Computed values

PBEsol on rescaled RPBE geometries gives S trapped at a vacancy in Co [P63/mmc] (ferromagnetic, vacancies in equilibrium, under 1 bar each of H2S and H2, if no compound forms) (remark: not checked against measurements) a base-10 logarithm of the solid solubility of sulfur at 100 °C in atoms per matrix atom of -5.9, a base-10 logarithm of the solid solubility of sulfur at 400 °C in atoms per matrix atom of -3.7 and a base-10 logarithm of the solid solubility of sulfur at 800 °C in atoms per matrix atom of -2.5.